Calculated properties

WC run on Ni5Mg (010) surface in Cmmm, 10.7 Å film (remark: doubtful: it includes the strain energy of another functional's geometry) finished: surface energy γ = 3.01 J/m^2
DFT-r2SCAN run on MnSe (11-20) surface in P63/mmc, 5.6 Å film (remark: not the ground state) finished: density of states N(E) averaged over approximately EF ± 0.4 eV = 0.497 states/eV per atom, spin polarisation in the vicinity of the Fermi level = 22.63 %, largest on-site spin moment = 4.193 μ_B
DFT-r2SCAN run on C15 Cr2Zr in Fd-3m, W substituting for Zr, 1 in 8 finished: a = 7.047 Å, avg. dopant–NN distance (16 neighbors) = 2.925 Å, per-atom volume change ΔV/V0 = -1.870 %
DFT-PBEsol run on MnCoPdNi in P42/mmc, Al substituting for Co, 1 in 8 finished: density of states N(E) averaged over approximately EF ± 0.4 eV = 1.176 states/eV per atom, spin polarisation in the vicinity of the Fermi level = -1.56 %, total spin moment ms of the cell = 41.97 μ_B, largest on-site spin moment = 3.185 μ_B
MS-B86bl run on CuAl2-type Cr2B, Mn substituting for Cr, 1 in 16 (remark: doubtful: it includes the strain energy of another functional's geometry) finished: substitution energy = -0.08 eV
DFT-HSE06 run on CaRbH2F in P4/mmm finished: calculated largest spacing between adjacent energy levels near the Fermi level = 4.262 eV, calculated energy gap between occupied and unoccupied states = 4.262 eV
PET-MAD-S 1.6 (machine-learned potential) run on InMo3S3 in P63/m finished: G_VRH = 15.01 GPa, Young's modulus (Voigt–Reuss–Hill average) = 40.09 GPa, elastic stiffness c11 = 41.79 GPa, elastic stiffness c12 = 29.78 GPa, elastic stiffness c13 = 14.59 GPa, elastic stiffness c33 = 224.5 GPa
DFT-r2SCAN run on Ti2HfSi2 (100) surface in P4/mbm, 3.4 Å film finished: surface energy γ = 2.57 J/m^2
DFT-PBEsol run on Rb2HfCl6, (10-11) film, about 12 Å thick ({111} on the underlying cubic axes), with Tl for the outermost Rb finished: mean nearest-neighbour distance = 2.632 Å, vertical distance between the top and bottom atoms = 8.646 Å, minimum distance d_min from a substitution site to any atom in the rest of the slab = 3.132 Å
DFT-PBEsol run on Tl2ScCsCl6 in R3, Rb substituting for Cs, 1 in 4 finished: a = 7.667 Å, c = 19.55 Å, avg. dopant–NN distance (6 neighbors) = 3.290 Å, per-atom volume change ΔV/V0 = -1.127 %
HSEsol run on Ag5La4Ca in P4/mmm, neutral Ca-on-La antisite defect (site 1 of 2), 40-atom cell finished: density of states N(E) averaged over approximately EF ± 0.4 eV = 0.688 states/eV per atom
DFT-HSE06 run on AgPd6Fe2, (001)-oriented film, about 8 Å thick (on the ordered crystal's own axes), with Mn for the outermost Fe finished: density of states N(E) averaged over approximately EF ± 0.2 eV = 0.307 states/eV per atom, spin polarisation in the vicinity of the Fermi level = -35.44 %, largest on-site spin moment = 4.494 μ_B